RhMnGe (space group P-62m)
functional: WC
average DOS within approximately ±0.2 eV of the Fermi level: 0.485 states/eV per atom
spin polarization near the Fermi level: -45.32 %
maximum local spin moment: 3.739 Bohr magnetons

W2ZnCaO8 (space group P2)
functional: PET-OMAD-S (machine-learned potential)
remark: without LO-TO splitting
highest phonon wavenumber at q = 0 (without LO–TO splitting): 884 cm-1

CuCrO4, sheet
functional: WC
average DOS within approximately ±0.2 eV of the Fermi level: 0.429 states/eV per atom
spin polarization near the Fermi level: 30.57 %

SrHF (space group F-43m)
functional: DFT-PBE
V/N: 17 Å^3/atom

Tl2Ag2AsCl (space group Pmn2_1), +1% uniaxial strain along [001]
functional: PET-MAD-S 1.6 (machine-learned potential)
V/N: 28 Å^3/atom

Al4Mo6Nb5Ta (space group C2), -2.4% biaxial strain in the (001) plane
functional: DFT-r2SCAN
largest Ta–ligand distance in the first coordination shell: 3.072 Å
lattice strain perpendicular to the (001) planes: 1.596 %

MgSO4 (space group Cmcm)
functional: DFT-PBEsol
formation energy from the elements: -2.1 eV/atom
experimental value: formation enthalpy -1284.9 kJ/mol, or -2.2195 eV/atom (298 K)

VTiO3 (space group R-3), -2% biaxial strain in the (0001) plane
functional: DFT-PBE
remark: not the ground state
maximum local spin moment: 1.362 Bohr magnetons
E(ε) − E(0): 8.020 meV per atom
half-trace of the in-plane stress tensor (compression negative): -5.935 GPa

TiGeSi2O8 (space group Immm)
functional: DFT-PBEsol
electron effective mass: 0.97 m₀

GeTiO3 (space group Pm-3m)
functional: DFT-PBE
bulk modulus B: 182 GPa

CdSe (space group P6_3/mmc)
functional: DFT-r2SCAN
total energy with respect to the P3221 structure: 7.67 meV per atom

PbMgO2 (space group P4mm)
functional: vdW-DF-cx
remark: doubtful: it relaxed to a cell whose proportions differ from the given one's by over 8%
computed band gap: 1.6 eV

NbInS4 (space group P-6m2), +1% uniaxial strain along [11-20]
functional: optB88-vdW
average DOS within approximately ±0.2 eV of the Fermi level: 1.043 states/eV per atom
E(ε) − E(0): 0.409 meV per atom
uniaxial stress (tension positive): 0.587 GPa

CdHg2Zn5Se8 (space group Pm), on the lattice of CdHg2Zn5S8
functional: DFT (LDA)
mean distance to the closest neighbouring atom: 2.341 Å
⟨dNN⟩ (Se site, 4-fold coordination): 2.395 Å

VInP2Cl2 (space group Pm), +1% biaxial strain in the (100) plane, other dimensions held
functional: rev-vdW-DF2
maximum local spin moment: 1.765 Bohr magnetons
E(ε) − E(0): 0.828 meV per atom
half-trace of the in-plane stress tensor (compression negative): 0.817 GPa

LiBS2 (space group P3m1), +2% uniaxial strain along [0001], other dimensions held
functional: HSE06@PBE
computed band gap: 1.7 eV